Computed values

- Be4Se3O (P-43m, cubic): rSCAN CBM effective mass 0.39 mₑ
- Ca3ZnO4 (Cmmm, orthorhombic): mTASK CBM effective mass 0.42 mₑ
- Cd2PbZnSTe3 (Amm2, orthorhombic): mTASK CBM effective mass 0.32 mₑ
- BaSrSbF (P4/nmm, tetragonal): LDA CBM effective mass 1.22 mₑ
- KLiRbIrH6 (F-43m): r²SCAN+SOC CBM effective mass 0.51 mₑ
- SrPbCdO2Br2 (Cm, monoclinic): mTASK (remark: doubtful) CBM effective mass 0.86 mₑ
- Cu2AlInW4O16 (C2): HSEsol CBM effective mass 1.61 mₑ
- Ag4TiGeS6 (P1): r2SCAN (remark: doubtful) CBM effective mass 1.92 mₑ